harmonic transition-state theory on optB88-vdW//rev-vdW-DF2 run on the reaction Mo(CH2CHCH2)Cp(CO)* → Mo(CH2CHCH2)(Cp)* + CO* on Mo(110) (remark: the same calculation in rev-vdW-DF2 missed its lab check on barriers) finished: log10 k_fwd (s⁻¹) at 200 °C = 4.7, log10 k_fwd (s⁻¹) at 300 °C = 6.1, log10 k_fwd (s⁻¹) at 400 °C = 7.1, 300 °C reverse rate constant per site at unit coverages, log10(k/s⁻¹) = 7.7
TASK run on LiNi2Sn in Fm-3m (remark: not checked against measurements; the lattice has imaginary phonons at 295 K in one or more functionals) finished: ρ₀ × λ, isotropic constant electron mean free path = 7.33 ×10⁻¹⁶ Ω m²
ωB97M-V//ωB97X-D3(BJ) run on CrO⁺ + O + 2e⁻ channel in electron ionization of gaseous CrO2 (remark: not checked against measurements; unsure, as CCSD(T) disagrees) finished: thermochemical threshold at 0 K = 13.07 eV
HSE06 on r2SCAN geometries run on amorphous oxide of Ga and Zn in the atomic ratio 1:5, Zn atom (bonded to 4 O at 1.89 to 2.13 Å) (the higher in coupling of 2 such), defect-free, melt-quenched sample 1 (remark: such values missed their lab check; a learned potential made the glass) finished: ⁶⁷Zn C_Q = 34.9 MHz
ωB97M-V/SMD//B3LYP-D4 with 12 explicit outer waters run on uncharged aqueous species [Ta(C2O4)(OH)3(H2O)], octahedral, singlet, ligand bound by 2 carboxyl O; ligand, in any protonation state: oxalate finished: total IAO charge of the explicit outer hydration shell = 0.17 e
vdW-DF2 run on SiH2 adsorbed on bare Rh(111), coverage 1.01 per nm², intact (remark: the same calculation in r2SCAN+rVV10 missed its lab check; partly dissociated, with a bond stretched by over 18%; at best metastable, as a reacted form is lower in r2SCAN+rVV10) finished: electronic adsorption energy ΔE_ads, exothermic negative = -3.11 eV
HSE06 on r2SCAN geometries run on 3C-SiC (F-43m) with P on 6.25% of the Si sites (3.0×10²¹ cm⁻³), periodic array of neutral dopants, at the undoped r2SCAN lattice, no spin-orbit coupling (remark: this method missed its lab check) finished: Fermi level relative to the valence band maximum = 3.132 eV, electron Drude effective mass = 0.404 m_0, unscreened plasma energy ħω_p = 3.21 eV
transition-state theory on HSE06-D3(BJ)//r2SCAN+rVV10 with a ωB97M-V cluster correction run on α-cristobalite SiO2(101) with a single-silanol density of 4.9 nm⁻², reaction O-H* + SiH3(NMe2) → O-SiH3* + HNMe2 (first ligand exchange), calculated in a cell of 1.63 square nanometers (remark: r2SCAN+rVV10 missed its lab check on barriers) finished: log10 of the gas-surface reaction rate per available site (s⁻¹) at a reactant partial pressure of 1 Torr and 100 °C = 3.7, log10 of the gas-surface reaction rate per available site (s⁻¹) at a reactant partial pressure of 1 Torr and 200 °C = 2.9, log10 of the gas-surface reaction rate per available site (s⁻¹) at a reactant partial pressure of 1 Torr and 300 °C = 2.4, log10 of the gas-surface reaction rate per available site (s⁻¹) at a reactant partial pressure of 1 Torr and 400 °C = 2.0, lg(k/s⁻¹) for passage over the barrier from the adsorbed state at 100 °C = 6.3, lg(k/s⁻¹) for passage over the barrier from the adsorbed state at 200 °C = 7.3
LAK ΔSCF on r2SCAN geometries run on low-density amorphous InGaZnO4 (5.53 g/cm³), In atom (with a share of the trapped electrons; neighbours O at 2.13, 2.15, 2.19 and 2.35 Å; nearest metal In at 3.10 Å; 1.92 Å from the defect) at an O vacancy (charge 0; the missing O was bonded to 2 In and 2 Zn; nearest metals In at 1.6 Å, In at 1.9 Å, Zn at 2.4 Å, Zn at 3.1 Å and Ga at 3.6 Å) (remark: not checked against measurements; a learned potential made the glass) finished: In 3d XPS binding energy shift vs. the mean over In atoms in the defect-free film = -0.19 eV
r2SCAN run on Nb in Im-3m, free-standing 1.09 nm diameter [110] nanowire, 24 atoms per repeat (remark: magnetic here, unlike the bulk, perhaps spuriously; functionals differ widely on its moments) finished: max. site magnetic moment = 0.56 μ_B, min. on-site moment μ_min (negative if antiparallel to μ_max) = -0.56 μ_B, Σμ_i over all atoms in the 24-atom cell = 0.00 μ_B
RPBE on rescaled rev-vdW-DF2 geometries run on single Ti-for-Si substitution 4.9 Å under the mixed Ni–Si termination of NiSi(111), unit cell with b < a < c (remark: the same calculation in rev-vdW-DF2 missed its lab check on pure metals) finished: energy to replace one silicon atom with titanium using the elemental solids as reservoirs = 0.50 eV
rev-vdW-DF2 on r2SCAN+rVV10 geometries run on amorphous phase of Al2O3, reaction Al-O + HCl → Al-Cl + H-O of one molecule with one Al-O bond, for cleavage of one 1.76 Å bond chosen for its low final-state energy, with attack on Al bound to 4 O and the leaving O bridging 3 Al at 97° and 128° to the cleaved bond (remark: the same calculation in r2SCAN+rVV10 missed its lab check on reaction energies; a learned potential made the glass; other bonds change too; the search is unsure in glasses with a metal; the molecule splits at another bond first; the attacked bond doesn't fully break) finished: energy of reaction from the separated gas molecule and glass, negative when energetically favored = -0.31 eV